Task: estimate the DFT-HSE06 result for Ce2LiNa3O6 (C2/m).
Answer: computed electronic band gap 4.3 eV

Q: What does DFT-HSE06 give for Li3Cr2PuSe6 (C2/m)?
A: The computed electronic band gap is 1.2 eV.

Task: estimate the r2SCAN+U result for IrCuBiO6 (Pc).
Answer: computed electronic band gap 0.3 eV

Task: estimate the DFT-HSE06 result for HfMgSc2P4 (P2/m).
Answer: computed electronic band gap 0.0 eV

Task: estimate the DFT-HSE06 result for PuNp3O8 (Pm-3m).
Answer: computed electronic band gap 2.0 eV

Task: estimate the DFT-HSE06 result for TiTlNaO3 (C2/c).
Answer: computed electronic band gap 3.9 eV

Q: What does DFT-HSE06 give for K3Ce3InS8 (R-3m)?
A: The computed electronic band gap is 1.3 eV.

Task: estimate the DFT-r2SCAN result for ZrTa2N4 (Cmcm).
Answer: computed electronic band gap 0.0 eV

Task: estimate the DFT-HSE06 result for K4Ac3US8 (R-3m).
Answer: computed electronic band gap 1.3 eV

Q: What does DFT-HSE06 give for HgNpSnCl6 (P312)?
A: The computed electronic band gap is 1.5 eV.

Task: estimate the DFT-r2SCAN result for Sn4Cu4Ce3 (Immm).
Answer: computed electronic band gap 0.0 eV

Q: What does DFT-HSE06 give for C2H6KN4O4P (Fdd2)?
A: The computed electronic band gap is 7.0 eV.

Task: estimate the DFT-HSE06 result for Hf2Cr3Al (R-3m).
Answer: computed electronic band gap 0.0 eV

Q: What does DFT-HSE06 give for CrSbS4 (C2/m)?
A: The computed electronic band gap is 0.9 eV.

Q: What does DFT-HSE06 give for NbKS6 (Cc)?
A: The computed electronic band gap is 2.6 eV.

Task: estimate the DFT-HSE06 result for γ-Ca2GeO4.
Answer: computed electronic band gap 5.5 eV